{"compound": "Ba2PtFeZn6", "space_group": "Fm-3m", "method": "DFT-r2SCAN", "mass density [g/cm3]": 6.848, "average nearest-neighbor distance ⟨dNN⟩ [Å]": 2.549, "lattice parameter a [Å]": 9.620, "average nearest-neighbor distance at the 6-coordinate Fe site [Å]": 2.313}
{"compound": "AuPO2", "space_group": "Pm", "method": "r²SCAN+D3(BJ)", "mass density [g/cm3]": 7.263, "average nearest-neighbor distance ⟨dNN⟩ [Å]": 1.694, "lattice parameter a [Å]": 4.208, "unit-cell edge length b [Å]": 2.744, "length of lattice vector c [Å]": 5.251, "conventional unit-cell parameter β [degrees]": 101.4}
{"compound": "YHgSTe", "space_group": "R-3m", "method": "r²SCAN+rVV10", "mass density [g/cm3]": 6.688, "average nearest-neighbor distance ⟨dNN⟩ [Å]": 2.901, "lattice parameter a [Å]": 4.422, "length of lattice vector c [Å]": 39.52, "average nearest-neighbor distance at the 4-coordinate Hg site [Å]": 3.145}
{"compound": "SnCd2STe2", "space_group": "Imm2", "method": "DFT-r2SCAN", "mass density [g/cm3]": 6.488, "average nearest-neighbor distance ⟨dNN⟩ [Å]": 2.874, "lattice parameter a [Å]": 4.208, "unit-cell edge length b [Å]": 6.104, "length of lattice vector c [Å]": 12.57, "average nearest-neighbor distance at the 6-coordinate Cd site [Å]": 2.988}